DFT results

Ca2TiGeO6 in I4/m, tetragonal by PBEsol => onset of strong absorption (10 per μm) 3.558 eV, reflectance at 589 nm 16.85 %, refractive index at 589 nm 2.393, extinction coefficient at 589 nm 0.000, refractive index at 193 nm 2.235, extinction coefficient at 193 nm 0.717
SiI4 in I-43m by r²SCAN+D3(BJ) => onset of strong absorption (10 per μm) 3.803 eV, reflectance at 589 nm 11.56 %, refractive index at 589 nm 2.030, extinction coefficient at 589 nm 0.000, refractive index at 193 nm 1.564, extinction coefficient at 193 nm 1.395